DFT results

compound & space group & method & remark & result \\
\hline
Ti4InGeN2 & P-6m2 & r2SCAN meta-GGA & metallic, and in good metals electrons carry most of the heat & electronic contribution to the thermal conductivity at 300 K (Wiedemann–Franz law) 22 W m-1 K-1; ratio of bulk to shear moduli (K/G) 1.78; longitudinal speed of sound 6.78 km/s; S-wave velocity VS 3.84 km/s; vm 4.27 km/s; Debye temperature 534 K; κph,min 1.4 W m-1 K-1 \\
ScMgIr2 & P4/mmm & r2SCAN meta-GGA & - & mean Bader charge on scandium atoms 1.61 e; mean Bader charge on magnesium atoms 1.62 e; mean Bader charge on iridium atoms -1.61 e \\
LiScGe2O6 & P21/c & r2SCAN meta-GGA & - & mean Bader charge on lithium atoms 0.92 e; mean Bader charge on scandium atoms 2.14 e; mean Bader charge on germanium atoms 2.49 e; mean Bader charge on oxygen atoms -1.34 e \\
RhPdB & Fdd2 & r2SCAN meta-GGA & - & ε″ (interband, 3 eV) 12; ε″ (interband, 5 eV) 9.4 \\